{"formula": "gaseous W(CO)4(NCMe)", "case": "name: (acetonitrile)tetracarbonyltungsten", "xc": "G0W0@ωB97X-D3(BJ)//ωB97X-D3(BJ)", "remark": "not checked against measurements", "electron binding energy of occupied level 19, numbered downward from the highest with degenerate levels taken together [eV]": 24.4, "electron binding energy of occupied level 20, numbered downward from the highest with degenerate levels taken together [eV]": 28.4, "electron binding energy of occupied level 21, numbered downward from the highest with degenerate levels taken together [eV]": 34.2, "electron binding energy of occupied level 22, numbered downward from the highest with degenerate levels taken together [eV]": 35.2}
{"formula": "gaseous Sn(nBu)Cl2", "case": "name: butyldichlorotin", "xc": "G0W0@ωB97X-D3(BJ)//ωB97X-D3(BJ)", "remark": "not checked against measurements", "electron binding energy of occupied level 19, numbered downward from the highest with degenerate levels taken together [eV]": 21.3, "electron binding energy of occupied level 20, numbered downward from the highest with degenerate levels taken together [eV]": 23.5, "electron binding energy of occupied level 21, numbered downward from the highest with degenerate levels taken together [eV]": 24.2, "electron binding energy of occupied level 22, numbered downward from the highest with degenerate levels taken together [eV]": 24.8, "electron binding energy of occupied level 23, numbered downward from the highest with degenerate levels taken together [eV]": 25.4}
{"formula": "gaseous SiMe2(iBu)", "case": "name: isobutyldimethylsilicon", "xc": "G0W0@ωB97X-D3(BJ)//ωB97X-D3(BJ)", "remark": "not checked against measurements", "electron binding energy of occupied level 19, numbered downward from the highest with degenerate levels taken together [eV]": 22.7, "electron binding energy of occupied level 20, numbered downward from the highest with degenerate levels taken together [eV]": 25.3}
{"formula": "gaseous VCl3(NHtBu)", "case": "name: (tert-butylamido)trichlorovanadium", "xc": "G0W0@ωB97X-D3(BJ)//ωB97X-D3(BJ)", "remark": "not checked against measurements", "electron binding energy of occupied level 19, numbered downward from the highest with degenerate levels taken together [eV]": 14.0, "electron binding energy of occupied level 20, numbered downward from the highest with degenerate levels taken together [eV]": 14.5, "electron binding energy of occupied level 21, numbered downward from the highest with degenerate levels taken together [eV]": 15.0, "electron binding energy of occupied level 22, numbered downward from the highest with degenerate levels taken together [eV]": 15.9, "electron binding energy of occupied level 23, numbered downward from the highest with degenerate levels taken together [eV]": 16.1, "electron binding energy of occupied level 24, numbered downward from the highest with degenerate levels taken together [eV]": 16.9}